First-principles data

Calculations on Be2B2O5 in Ccc2, #37 with evGW0 yield a calculated band gap of 10.72 eV. With HSE, we obtain for RbAg3S2 in P-3m1, #164 a calculated band gap of 2.77 eV. Calculations on Tb4Nb2O11 in P2, #3 with GGA-PBE (remark: 4f levels left out) yield a calculated band gap of 2.65 eV. With r2SCAN+rVV10, we obtain for BeGeF4 in P21, #4 a calculated band gap of 5.66 eV. Calculations on W3TeSe2S3 in Cmc21, #36 with HSE yield a calculated band gap of 1.46 eV. Calculations on KCrTe in P4/nmm, #129 with HSE yield a calculated band gap of 1.10 eV. With HSE, we obtain for BaReO3N in P41, #76 a calculated band gap of 4.40 eV. Calculations on K2ZnSiTe4 in I-42m, #121 with r²SCAN yield a calculated band gap of 1.29 eV.